| formula | space group | theory | remark | formation energy per atom [eV/atom] |
|---|---|---|---|---|
| CuSc4AlTe8 | P-42m | r²SCAN+rVV10+SOC | - | -0.9 |
| cubic Ti-Rh-Cu-Sn compound TiRhCuSn | F-43m | PBEsol | - | -0.5 |
| monoclinic magnesium zinc mercury oxide (MgZn₄HgO₆) | C2 | HSE06 | - | -1.4 |
| Ge3SiC4 | P-6m2 | rev-vdW-DF2 | - | 0.7 |
| rhombohedral lithium gold bromide (Li₄AuBr₅) | R3m | PET-OMat-S (machine-learned potential) | - | -1.3 |
| tetragonal Cu-Ag-Sn compound CuAgSn | P4/nmm | HSE06 | doubtful: it includes the strain energy of another functional's geometry | 0.1 |
| tetragonal nickel aluminum germanide (NiAl₄Ge) | P4/mmm | PBEsol | - | -0.2 |
| rhombohedral In₅As₂P₃ | R3m | SCAN+rVV10 | - | -0.3 |
| Cd3ZnTe4 | Amm2 | BEEF-vdW | - | -0.4 |
| rhombohedral Sr-In compound Sr₅In | R32 | MS-B86bl | doubtful: it includes the strain energy of another functional's geometry | 0.0 |
| orthorhombic manganese aluminum silicide (MnAlSi) | Pnma | PET-OMat-S (machine-learned potential) | - | -0.4 |
| cubic ZnSiF₆ | Fm-3m | LDA | - | -3.1 |
| trigonal Sc₂O₂Se | P-3m1 | RPA@r²SCAN | - | -3.2 |
| cubic strontium zirconium aluminum oxide (Sr₂ZrAlO₆) | Fm-3m | HSE06 | - | -2.9 |
| orthorhombic Sn₂GeSi₅ | Pmm2 | PBEsol | - | 0.1 |
| tetragonal Ti₄Ni₄In₂SbP | I-4 | HSE06 | - | -0.6 |